DFT-r2SCAN run on CaAs3 (P-1, #2) finished: elastic tensor component C45 = -6.3 GPa, elastic tensor component C46 = 6.4 GPa, elastic tensor component C56 = 2.4 GPa
r²SCAN+rVV10 run on Cs6I3Cl2F (C2/m, #12) finished: E_hull = 71 meV per atom, atomization energy per atom = 3.14 eV per atom, mass density = 3.94 g/cm3, formation energy per atom including spin-orbit coupling = -2.091 eV per atom
DFT-r2SCAN run on YNiIn (Pnma, #62) finished: electron occupation of the 5p subshell per indium atom = 2.4, EF-referenced center of mass of the occupied In 5p partial DOS = -2.59 eV
DFT-HSE06 run on Cs3AcF7 (Cm) finished: largest sphere-integrated F moment magnitude = 0.55 Bohr magnetons
DFT-r2SCAN run on BaAuSi (P-6m2) finished: imaginary part of the interband dielectric function at 0.5 eV = 2.2, imaginary part of the interband dielectric function at 0.75 eV = 4.6, imaginary part of the interband dielectric function at 1 eV = 19, imaginary part of the interband dielectric function at 1.25 eV = 27, imaginary part of the interband dielectric function at 1.5 eV = 24, imaginary part of the interband dielectric function at 2 eV = 12
DFT-r2SCAN run on CuAg3Au2 (P-1, #2) finished: 3d-projected local density of states at the Fermi level per eV per copper atom = 0.094, 4d-projected local density of states at the Fermi level per eV per silver atom = 0.043, 5d-projected local density of states at the Fermi level per eV per gold atom = 0.074
r²SCAN+U run on SrLaCoO4 (I4mm) finished: dE_g/dP = -2.3 meV/GPa, calculated slope of Eg versus the natural logarithm of volume = 0.37 eV, calculated direct band gap deformation potential ∂Eg,dir/∂ln V = -2.92 eV, bulk modulus = 162 GPa
DFT-r2SCAN run on AgAlSi3O8 (P-1, #2) finished: elastic tensor component C45 = 10.1 GPa, elastic tensor component C46 = -7.8 GPa, elastic tensor component C56 = -2.8 GPa
r²SCAN + SOC run on Cu2InBSe4 (I-4) finished: ΔSO = 0.15 eV, VB spin splitting = 0.00 meV, coefficient α of the SOC-induced valence-band spin splitting = 0.09 eV Å, spin-orbit-induced spin splitting in the conduction band = 0.00 meV
DFT-r2SCAN run on V8CrAl2 (C2/m, #12) finished: DOS at EF = 0.62 per eV per atom
DFT-r2SCAN run on La2Au4Zn3Ge (P-4m2, #115) finished: average Bader volume per La atom = 22.6 Å^3, average Bader volume per Au atom = 25.1 Å^3, average Bader volume per Zn atom = 14.4 Å^3, average Bader volume per Ge atom = 18.3 Å^3
r²SCAN shifted to the HSE06 gap run on GaCr3S5 (P1, #1) finished: calculated offset of the absorption onset above the band gap = 0.30 eV, photon energy at which the direct absorption coefficient reaches 10 μm⁻¹ = 2.43 eV, α_direct at λ = 589 nm = 2.1 per μm, limiting efficiency of a 0.5-micrometre-thick solar cell based on the direct absorption spectrum = 19.4 %